DFT results

* AuCuSn2 (space group P-3m1, No. 164): GGA-PBEsol (remark: without LO-TO splitting) highest zone-center phonon 210 cm-1
* SrAl2SnO6 (space group I-42m, No. 121): HSE06 hybrid DFT computed band gap 2.3 eV
* ScSbSe2Te (space group R3m): PET-OMat-S+D3(BJ) (machine-learned potential) bulk modulus 46 GPa
* periclase (MgO), -2.4% biaxial strain in the (001) plane: HSE06@PBE computed band gap 6.5 eV [expt.: unstrained MgO (magnesia, Fm-3m): band gap = 7.8 eV]